TASK run on substitutional zinc (Zn_Hf) near the interface in an amorphous HfO2-on-InGa3Zn2O8 stack, both layers amorphous, d = 2.5 Å from interface 2 into a-HfO2, local coordination 6 × O (remark: one site in one model; a metastable level in HSE06; the glass itself may hold the carrier; not converged with the cell's size; the same calculation in HSE06 missed its lab check) finished: (-1/-2) charge transition level above the a-InGa3Zn2O8 VBM = 0.41 eV